Computed values

the (110) Pt3V2 surface (I4/mmm) (7.6 Å film) was studied in DFT-PBEsol, where its mean density of states in a window of roughly ±0.2 eV centred on E_F equals 1.205 states/eV per atom.

Within optPBE-vdW, Mo2NiRu3 (P-6m2) is found to have a mean density of states in a window of roughly ±0.2 eV centred on E_F of 1.152 states/eV per atom and a largest local spin magnetic moment μ_spin of 0.002 Bohr magnetons.